Computed values

At the r2SCAN level, orthorhombic SiS2 (#33) ((001) plane strained biaxially by +1.5%) shows an energy relative to the unstrained structure of 2.187 meV/atom and an avg. in-plane stress (+ = tension) of 1.014 GPa.

At the LDA level, rhombohedral GeSiC2 (#160) (at 20 gigapascals) shows an average volume per atom of 10.4 A^3/atom.

At the MACE-MPA-0 (machine-learned potential) level, TaW2Nb2 (I4/mmm) shows an arithmetic mean of the Voigt and Reuss shear moduli of 66.91 GPa, a Hill Young's modulus E_H of 184.4 GPa, a C11 of 423.3 GPa, a C12 of 167.1 GPa, a C13 of 164.3 GPa and a C33 of 426.5 GPa.

At the LDA level, cubic MgCd3 (#221) (same cell size and shape as MgIn3) shows an average DOS within approximately ±0.2 eV of the Fermi level of 0.400 states/eV per atom and a Fermi-surface average of v_F of 12.39 10⁵ m/s.

According to rVV10, trigonal Sn2PtS6 (#162) has an average volume per atom of 22.5 A^3/atom.

According to MACE-MPA-0 (machine-learned potential), trigonal Al2MoVN4 (#156) has an E_form of -0.79 eV per atom.

At the PBEsol level, cubic HfPtNiZn (#216) ((111) biaxial strain, ε_∥ = +2%, ε_⊥ = 0) (remark: without LO-TO splitting) shows a maximum zone-center phonon frequency (no LO-TO splitting) of 166 cm⁻¹.

At the PBEsol level, triclinic CaMg3Sb2N6 (#1) shows a computed band gap of 1.44 eV.

In experiments on GaS (hexagonal, P63/mmc), the formation enthalpy is -209.2 kJ/mol (298 K). According to HSE06+D3(BJ), hexagonal GaS (#194) (remark: doubtful: it includes the strain energy of another functional's geometry) has an E_form of -0.48 eV per atom.

According to r²SCAN+D3(BJ), trigonal Ag2Ga2S3Te (#156) has an average DOS within approximately ±0.2 eV of the Fermi level of 0.271 states/eV per atom.

At the r2SCAN level, monoclinic CaMg3H4As4 (#3) (remark: doubtful: it relaxed to a cell whose proportions differ from the given one's by over 8%) shows an average volume per atom of 19.5 A^3/atom.

At the PBEsol level, rhombohedral CaNi2Si (#166) shows a Debye temperature Θ_D from the average sound velocity of 387.9 K.

At the PET-OMat-S (machine-learned potential) level, rhombohedral In2Al2P3Sb (#160) ((11-20) plane strained biaxially by +2%) shows a lowest ω_opt(Γ) (< 0 if imaginary) of 42.26 cm⁻¹.

According to PBEsol, tetragonal Zr2Ag3 (#129) has an E_form of -0.12 eV per atom.

According to r2SCAN, orthorhombic LaAuAl (#44) has an average DOS within approximately ±0.4 eV of the Fermi level of 0.555 states/eV per atom, a Drude plasma energy ħω_p averaged over directions of 2.976 eV and a mean ρ_0 × λ over crystal directions of 24.52 10⁻¹⁶ Ω m².

According to r²SCAN+SOC, Na2PtS2 (Cmc21) has an E_form of -1.03 eV per atom.

According to optB86b-vdW, tetragonal Ti2CuB2 (#127) has an average volume per atom of 10.7 A^3/atom.

At the PET-OMat-S+D3(BJ) (machine-learned potential) level, trigonal NaLi2ScP2 (#164) (remark: without LO-TO splitting) shows a maximum zone-center phonon frequency (no LO-TO splitting) of 502 cm⁻¹.

At the LDA level, orthorhombic Ti5Te (#65) shows an average DOS within approximately ±0.2 eV of the Fermi level of 1.367 states/eV per atom.

According to HSE06, rhombohedral PdNiO2 (#166) ((0001) plane strained biaxially by +1%) has an average DOS within approximately ±0.2 eV of the Fermi level of 0.464 states/eV per atom, a Fermi-surface average of v_F of 3.791 10⁵ m/s, an energy relative to the unstrained structure of 2.155 meV/atom and an avg. in-plane stress (+ = tension) of 3.196 GPa.

At the HSE06 level, Mn2As3P5 (P1) shows a computed band gap of 1.16 eV.

According to LDA, rhombohedral Cu2ZrCl6 (#146) has a computed min. direct gap of 1.772 eV.

According to GW (G0W0 from PBE), tetragonal Tl2ZrBr5I (#107) has a computed band gap of 3.97 eV.

According to HSE06, rhombohedral Pb5Se4Te (#166) ((0001) biaxial strain, ε_∥ = +2%, ε_⊥ = 0) has an average nearest-neighbor distance of 3.147 Å, a d_min(Pb–first shell) of 3.130 Å and a largest Pb–ligand distance in the first coordination shell of 3.266 Å.